When Pt substituting for Ti in Ba2TiNbO6 (Fm-3m) (1 in 4) is calculated with HSE (remark: doubtful: it includes the strain energy of another functional's geometry), the substitutional energy is 8.16 eV.
We ran BEEF-vdW on a neutral Nb vacancy in ScSi2NbO8 (I-4) (48-atom cell, from the pure elements) (remark: doubtful: it includes the strain energy of another functional's geometry) and found that its formation energy E_f is 16.41 eV.
When the (10-10) CePd2In surface (P63/mmc) (8.0 Å film) is calculated with GGA-PBEsol, the work function φ is 3.44 eV.
When the (1 0 0) Co2PdSi2 surface (P4/mbm) (13.2 Å film) is calculated with HSE, the calculated band-gap energy is 0.00 eV.